Computed values

compound & space group & functional & RPA atomization energy per atom [eV atom⁻¹] & ACFDT-RPA formation energy [eV atom⁻¹] \\
\hline
Cr5Al2C3 & R-3m & the RPA on formation and cohesion (on r²SCAN's orbitals) & 4.70 & -0.11 \\
Li$_{2}$PdGa & F-43m, #216 & the RPA on formation and cohesion (on r²SCAN's orbitals) & 2.81 & -0.516 \\